DFT results

| Formula | Symmetry | System | Method | Remark | Result |
|---|---|---|---|---|---|
| MgMnZn2N (magnesium manganese zinc nitride) | P4/mmm, tetragonal | - | MACE-MPA-0 (machine-learned potential) | not the ground state; without LO-TO splitting | highest phonon wavenumber at q = 0 (without LO–TO splitting) 451 cm⁻¹ |
| intermetallic Pt5Ag | P4/mmm, tetragonal | (100) plane strained biaxially by +1.6%, remaining dimensions unchanged | MACE-MPA-0 (machine-learned potential) | - | elastic strain energy 10.78 meV/atom; mean biaxial stress (tension positive) 6.431 GPa |
| intermetallic Zr2VCo2Cu | P2_1/m, monoclinic | - | PET-OMat-S (machine-learned potential) | - | bulk elastic modulus 145 GPa |
| Ba3Zr2O7 (barium zirconium oxide) | Immm, orthorhombic | same cell size and shape as Ba3Ti2O7 | r2SCAN meta-GGA | - | CBM effective mass 0.50 m0 |